Computed values

Calculations on LaCuZnP2 (P3m1, trigonal) (at 300 K) with r2SCAN yield a wavenumber below which modes carry 50% of the heat in a polycrystal with 100 nm grains of 70 cm-1 and a wavenumber below which modes carry 90% of the heat in a polycrystal with 100 nm grains of 111 cm-1.
Calculations on Sr2TiIrO6 (C2/m, monoclinic) (at 300 K) with r2SCAN yield a wavenumber below which modes carry 50% of the heat in a polycrystal with 100 nm grains of 102 cm-1 and a wavenumber below which modes carry 90% of the heat in a polycrystal with 100 nm grains of 276 cm-1.
Calculations on Ba2GaSbS5 (Pnma, orthorhombic) (at 600 K) with r2SCAN+rVV10 yield a wavenumber below which modes carry 50% of the heat in a polycrystal with 100 nm grains of 33 cm-1 and a wavenumber below which modes carry 90% of the heat in a polycrystal with 100 nm grains of 77 cm-1.
With r2SCAN, we obtain for Gd5Y3O12 (I2_12_12_1, orthorhombic) (at 600 K) a wavenumber below which modes carry 50% of the heat in a polycrystal with 100 nm grains of 60 cm-1 and a wavenumber below which modes carry 90% of the heat in a polycrystal with 100 nm grains of 120 cm-1.